r²SCAN run on Ta at the Σ9 (111)/(-1-15) asymmetric [1-10] tilt boundary of an fcc Cu bicrystal, Γ = 1/1.00 atoms/nm² (remark: this method missed its lab check) finished: minimum segregation energy over all sites, relative to a substitutional site in bulk Cu (negative if bound) = -0.47 eV
r²SCAN run on Cu(111)/bcc Ta(110) CSL heterointerface containing Na, substitutional solute on the most compressed Cu site, one solute atom per 0.78 nm² of interface, 14:10 surface-cell coincidence, in-plane rotation of 10.2°, in-plane strains of 3.1% and -2.7% in Ta (remark: not checked against measurements; an idealized interface, with no sites tried inside the Ta) finished: solute segregation energy, referenced to a substitutional site in bulk Cu (negative values favour segregation) = 0.10 eV
RPBE run on gallium at the commensurate interface between Cu(111) and the Ta-terminated (0001) surface of trigonal Ta2N, area per solute 0.72 nm², supercell with 13:9 surface cells, rotation angle 13.9°, in-plane strains in Ta2N of -1.2% and -1.2% (remark: not checked against measurements; an idealized interface, with no sites tried inside the Ta2N) finished: minimum segregation energy over all sites, relative to a substitutional site in bulk Cu (negative if bound) = -0.14 eV